{"compound": "*CH3CH(CH2)CH3 → *CH3C(CH2)CH3 + *H on theta-CuAl2(001) (Al-terminated)", "method": "r2SCAN+rVV10//rev-vdW-DF2", "remark": "the same calculation in rev-vdW-DF2 missed its lab check", "activation barrier from the adsorbed reactant [eV]": 0.96}
{"compound": "reaction Ti(C6H6)* → Ti(cyclo[CCHCHCHCHCH])* + H* on N/Ti-terminated TiN(100)", "method": "optB88-vdW//rev-vdW-DF2", "remark": "the same calculation in rev-vdW-DF2 missed its lab check", "activation barrier from the adsorbed reactant [eV]": 1.62}
{"compound": "reaction cyclo[CCHCHCHCH]* → cyclo[CCCHCHCH]* + H* on Al-terminated γ-TiAl(110)", "method": "optB88-vdW//rev-vdW-DF2", "remark": "the same calculation in rev-vdW-DF2 missed its lab check", "activation barrier from the adsorbed reactant [eV]": 0.13}
{"compound": "dissociation of adsorbed Ir(acac)3 into adsorbed Ir(acac)2 and adsorbed acac on Ir(111)", "system": "acac: acetylacetonate", "method": "r2SCAN+rVV10//rev-vdW-DF2", "remark": "the same calculation in rev-vdW-DF2 missed its lab check; the barrier may be far too high, as the path may not begin at the reactant's lowest pose; DFT didn't follow the whole path", "activation barrier from the adsorbed reactant [eV]": 1.53, "energy of the transition state relative to the gas-phase reactant [eV]": -1.52}
{"compound": "the reaction Al(hfac)(CH3)* → Al(hfac)* + CH3* on Cu(111)", "system": "hfac: hexafluoroacetylacetonate", "method": "RPBE//rev-vdW-DF2", "activation barrier from the adsorbed reactant [eV]": 0.72}
{"compound": "the reaction N2* → 2 N* on Ru(0001)", "method": "rev-vdW-DF2", "remark": "this method missed its lab check", "activation barrier from the adsorbed reactant [eV]": 1.43, "energy of the transition state relative to the gas-phase reactant [eV]": 0.69}
{"compound": "reaction Ni(tmeda)Cl2* → NiCl2* + tmeda* on Al/Ni-terminated NiAl(110)", "system": "tmeda: tetramethylethylenediamine", "method": "optB88-vdW//rev-vdW-DF2", "remark": "the same calculation in rev-vdW-DF2 missed its lab check; the path may rise further; only an estimate, as no saddle converged", "activation barrier from the adsorbed reactant [eV]": 0.47, "energy of the transition state relative to the gas-phase reactant [eV]": -1.30}
{"compound": "splitting of adsorbed CN into adsorbed carbon and adsorbed N on Si-terminated TaSi2(10-12)", "method": "r2SCAN+rVV10//rev-vdW-DF2", "remark": "the same calculation in rev-vdW-DF2 missed its lab check; the surface itself rearranges", "activation barrier from the adsorbed reactant [eV]": 1.02}
{"compound": "CH3OH(ads) → CH2OH(ads) + H(ads) on Mo(110) at a PhEt precoverage of 1.7 nm⁻²", "system": "1.75 nm² cell, PhEt: ethylbenzene", "method": "r2SCAN+rVV10//rev-vdW-DF2", "remark": "the same calculation in rev-vdW-DF2 missed its lab check on clean surfaces' barriers; the search may have missed a lower arrangement of the layer", "activation barrier from the adsorbed reactant [eV]": 0.63, "reverse activation barrier from the separately adsorbed products [eV]": 1.39}
{"compound": "SiBr4(ads) → SiBr3(ads) + Br(ads) on TiSi(210) (Si termination, b < c < a setting)", "method": "optB88-vdW//rev-vdW-DF2", "remark": "the same calculation in rev-vdW-DF2 missed its lab check; the saddle is mainly another motion than the bond's breaking", "activation barrier from the adsorbed reactant [eV]": 0.16, "energy of the transition state relative to the gas-phase reactant [eV]": -0.72}
{"compound": "the reaction Mo(N(CH3)2)3(NH)* → Mo(HN(CH3)2)(N(CH3)2)2N* on Mo/N-terminated β-Mo2N(001)", "method": "RPBE//rev-vdW-DF2", "activation barrier from the adsorbed reactant [eV]": 1.33}
{"compound": "the reaction CH3CH* → CH3C* + H* on Si-terminated CoSi2(111)", "method": "r2SCAN+rVV10//rev-vdW-DF2", "remark": "the same calculation in rev-vdW-DF2 missed its lab check", "activation barrier from the adsorbed reactant [eV]": 1.37}